Computed values

crystal & space group & functional & remark & result \\
\hline
Se8 V7 & #164 & r2SCAN+D4 & the magnetic order is undecided & magnetization M 0.18 μ_B/atom \\
In1 Ru2 Sb5 & #9 & r2SCAN+rVV10 & - & calculated E$_g$ 0.24 eV \\
Ge1 Sb1 Se4 & #166 & r2SCAN+rVV10 & - & V/N 27.1 A^3/atom \\
Cd4 Mn1 Se4 Te1 & #82 & HSE06 & - & calculated E$_g$ 1.48 eV \\